Calculated properties

Task: estimate the r2SCAN result for TaPd6Cu3 (space group P21/m).
Answer: volume 14 Å³/atom

Task: estimate the r2SCAN result for La₃IrPt₂ (space group C2/m, #12).
Answer: nearest neighbours (Ir–Pt) 2.85 Å and nearest neighbours (La–Ir) 2.94 Å